Computed values

non-crystalline InGaZnO4 formed by cooling at 3 kelvin per picosecond, O atom (bonded to 2 In, 1 Ga and 1 Zn; 3.16 Å from the defect) at an O vacancy holding two H (charge +2; as one H on metal and a hydroxyl; the missing O was bonded to 2 In and 1 Ga; nearest metals Ga at 1.9 Å, In at 2.0 Å, In at 2.3 Å, Ga at 3.3 Å and Zn at 3.6 Å); DFT-r2SCAN (remark: not checked against measurements; a learned potential made the glass; without the cell's charged background, about 0.2 eV higher per unit of positive charge; with the core hole its sign may differ); O 1s BE shift (initial state only) vs. mean O BE of the defect-free film: 0.02 eV; O 1s binding energy shift without final-state effects, relative to the same atom in the absence of the defect: 0.05 eV